Within r²SCAN+rVV10, the 119Sn Mössbauer spectrum of K2Sn3I8 (C2/m) is found to have an average Mössbauer isomer shift (IS) referenced to CaSnO3 or SnO2 of 4.05 mm/s.
Within r2SCAN, the 119Sn Mössbauer spectrum of Sr2AgSn8 (P4/mmm) is found to have an average Mössbauer isomer shift (IS) referenced to CaSnO3 or SnO2 of 2.65 mm/s.